Computed values

Cu$_{4}$CdZnSn$_{2}$S$_{8}$ [No. 111] | r2SCAN+rVV10 | shear modulus of elasticity: 27 GPa | modulus of elasticity: 74 GPa
Er-Cu-Ga compound ErCu2Ga2 [#139] | r²SCAN | shear modulus of elasticity: 35 GPa | modulus of elasticity: 95 GPa
tetragonal PbTiO3 [P4mm] | PBEsol | shear modulus of elasticity: 41 GPa | modulus of elasticity: 104 GPa [observed: Young's modulus 81 GPa (298 K)]
Hf3GaO [Cmcm] | PBEsol | shear modulus of elasticity: 73 GPa | modulus of elasticity: 190 GPa
SrBiVO$_{5}$ [No. 2] | r²SCAN | shear modulus of elasticity: 27 GPa | modulus of elasticity: 66 GPa
Li$_{6}$MgSn$_{2}$ [No. 58] | r²SCAN | shear modulus of elasticity: 24 GPa | modulus of elasticity: 58 GPa
NaDyCu$_{6}$O$_{8}$ [No. 200] | r2SCAN+U | shear modulus of elasticity: 56 GPa | modulus of elasticity: 152 GPa
PbLa$_{2}$S$_{4}$ [No. 122] | r2SCAN+rVV10 | shear modulus of elasticity: 33 GPa | modulus of elasticity: 86 GPa
Ag$_{4}$TeS$_{5}$ [No. 87] | r2SCAN+rVV10 | shear modulus of elasticity: 25 GPa | modulus of elasticity: 67 GPa
CrCo$_{2}$ [No. 63] | r²SCAN | shear modulus of elasticity: 96 GPa | modulus of elasticity: 236 GPa
Mg$_{2}$RuGe [No. 194] | r2SCAN+rVV10 | shear modulus of elasticity: 51 GPa | modulus of elasticity: 131 GPa
Mn$_{6}$Co$_{6}$Ga$_{3}$Ge [No. 166] | r²SCAN | shear modulus of elasticity: 71 GPa | modulus of elasticity: 184 GPa
MnSb$_{4}$O$_{12}$ [No. 1] | r2SCAN+U | shear modulus of elasticity: 83 GPa | modulus of elasticity: 204 GPa
nitrate of potash phase II | r²SCAN | shear modulus of elasticity: 9 GPa | modulus of elasticity: 24 GPa [observed: shear modulus 7.17 GPa, Young's modulus 18.9 GPa]
CoPt$_{4}$ [No. 139] | r²SCAN | shear modulus of elasticity: 84 GPa | modulus of elasticity: 226 GPa
ZrTi$_{3}$N [No. 221] | r²SCAN | shear modulus of elasticity: 68 GPa | modulus of elasticity: 179 GPa
L21 MgNi$_{2}$Sb | r2SCAN+rVV10 | shear modulus of elasticity: 49 GPa | modulus of elasticity: 131 GPa
Cd$_{2}$ZnSe$_{3}$ [No. 36] | r²SCAN | shear modulus of elasticity: 19 GPa | modulus of elasticity: 50 GPa
TaWN [No. 129] | r2SCAN+rVV10 | shear modulus of elasticity: 196 GPa | modulus of elasticity: 495 GPa
VFeCo$_{4}$Ga$_{2}$ [No. 166] | r²SCAN | shear modulus of elasticity: 102 GPa | modulus of elasticity: 261 GPa
Mg$_{2}$CdS$_{3}$ [No. 164] | r2SCAN+rVV10 | shear modulus of elasticity: 50 GPa | modulus of elasticity: 125 GPa
NaRu$_{2}$O$_{4}$ [No. 62] | r²SCAN | shear modulus of elasticity: 70 GPa | modulus of elasticity: 186 GPa
Ba2VN3 [Cmce] | r²SCAN | shear modulus of elasticity: 34 GPa | modulus of elasticity: 88 GPa
Sr$_{5}$Hg$_{2}$ [No. 15] | PBEsol | shear modulus of elasticity: 6 GPa | modulus of elasticity: 17 GPa
Y$_{2}$Ni$_{2}$Se [No. 166] | r²SCAN | shear modulus of elasticity: 36 GPa | modulus of elasticity: 96 GPa
CuGaGeTe$_{4}$ [No. 82] | r²SCAN | shear modulus of elasticity: 23 GPa | modulus of elasticity: 56 GPa
cobalt blue (CoAl$_{2}$O$_{4}$) | r2SCAN+U | shear modulus of elasticity: 100 GPa | modulus of elasticity: 260 GPa [observed: Young's modulus 285 GPa (ceramic, 298 K, extrapolated to zero porosity)]
Mn$_{2}$O(BO$_{3}$) [No. 14] | r2SCAN+U | shear modulus of elasticity: 55 GPa | modulus of elasticity: 145 GPa
TiRh$_{3}$ [No. 221] | r²SCAN | shear modulus of elasticity: 140 GPa | modulus of elasticity: 354 GPa
RbSbS3 [P21] | r2SCAN+rVV10 | shear modulus of elasticity: 11 GPa | modulus of elasticity: 27 GPa
Gd$_{3}$MgO [No. 221] | r²SCAN | shear modulus of elasticity: 40 GPa | modulus of elasticity: 100 GPa
Lu$_{2}$BeO$_{4}$ [No. 62] | r²SCAN | shear modulus of elasticity: 69 GPa | modulus of elasticity: 177 GPa